Computed values

GGA-PBEsol gives Al$_{3}$Ga$_{2}$InN$_{6}$ (Cm) a hole mass (harmonic mean over directions) of 0.700 m_e. GGA-PBE gives HfZrO$_{4}$ (P$\bar{4}$m2) (on the lattice of ZrTiO4) (remark: doubtful) a hole mass (harmonic mean over directions) of 1.216 m_e. optB88-vdW gives BaTeF$_{6}$ (Fdd2) (+2% uniaxial strain along [010], other dimensions held) (remark: doubtful) a hole mass (harmonic mean over directions) of 7.223 m_e. GGA-PBE predicts that Ta$_{2}$HfSrO$_{8}$ (Cm) (-0.75% biaxial strain in the (001) plane) has a hole mass (harmonic mean over directions) of 2.391 m_e. r²SCAN predicts that BaCaTi2O6 (P4/mmm) (at 12 GPa) (remark: doubtful) has a hole mass (harmonic mean over directions) of 1.166 m_e. PBE+D3 predicts that Cd$_{4}$PbS$_{4}$Se (I$\bar{4}$m2) (+3% biaxial strain in the (100) plane) has a hole mass (harmonic mean over directions) of 1.422 m_e. GGA-PBE predicts that Sr2HfTiO6 (P4mm) (remark: doubtful) has a hole mass (harmonic mean over directions) of 1.411 m_e. LDA predicts that Al$_{2}$Ga$_{4}$P$_{3}$Sb$_{3}$ (P$\bar{4}$m2) (on the lattice of Ga4Al2P3As3) has a hole mass (harmonic mean over directions) of 0.180 m_e. GGA-PBEsol gives TiZnLa$_{2}$O$_{6}$ (R$\bar{3}$) (-1% biaxial strain in the (0001) plane) (remark: doubtful) a hole mass (harmonic mean over directions) of 0.883 m_e. GGA-PBE gives zinc-blende CdS (F$\bar{4}$3m) (+0.75% biaxial strain in the (110) plane) a hole mass (harmonic mean over directions) of 0.299 m_e. Experimentally, unstrained CdS (phase not stated) has a hole mass of 0.8 m_e (weighted average). GGA-PBEsol gives tetragonal Cu₆TaNbSe₈ (No. 111) a hole mass (harmonic mean over directions) of 0.584 m_e. rev-vdW-DF2 gives PbCdO$_{2}$ (P4mm) (remark: doubtful) a hole mass (harmonic mean over directions) of 0.690 m_e. r2SCAN+rVV10 gives H$_{2}$SeO$_{4}$ (P2$_{1}$2$_{1}$2$_{1}$) (+1% uniaxial strain along [010], other dimensions held) (remark: doubtful) a hole mass (harmonic mean over directions) of 4.414 m_e. GGA-PBEsol predicts that SnSiO$_{4}$ (Cc) (-1.2% uniaxial strain along [010]) (remark: doubtful) has a hole mass (harmonic mean over directions) of 3.763 m_e. GGA-PBE predicts that monoclinic In₂GaAlSe₆ (No. 8) has a hole mass (harmonic mean over directions) of 0.575 m_e. GGA-PBE gives Al$_{3}$Ga$_{5}$N$_{8}$ (Cm) (+2.4% biaxial strain in the (001) plane, other dimensions held) a hole mass (harmonic mean over directions) of 0.488 m_e, an energy relative to the unstrained cell of 17.34 meV/atom and a mean in-plane stress, positive in tension of 9.840 GPa.